Computed values

r2SCAN+rVV10 predicts that the reaction Ge-Ge + H2 → Ge-H + H-Ge of one molecule with one Ge-Ge bond in a-GeSe (at one 2.55 Å bond picked as typical, with the attacked Ge bonded to 2 Se and 2 Ge, and the leaving Ge to 3 Se and 1 Ge at angles of 105°, 115° and 132° to the bond) (remark: a learned potential made the glass; other bonds change too; includes a lasting rearrangement of the glass; a higher saddle may lie on the way) has a zero-point energy correction to the transition-state energy relative to the free gas and the empty glass of 0.08 eV.